Computed values

PBE predicts that ScInN$_2$ in No. 123 has a bulk modulus K of 172 GPa.

SevenNet-l3i5 (machine-learned potential) predicts that Ti$_3$V$_3$Al$_2$C$_4$ in No. 156 has a bulk modulus K of 158 GPa.

PBE gives MgAuSn in F-43m (on the lattice of MgCuSn) a bulk modulus K of 123 GPa.

PET-OMat-S (machine-learned potential) gives IrCoNiAl in No. 216 a bulk modulus K of 200 GPa.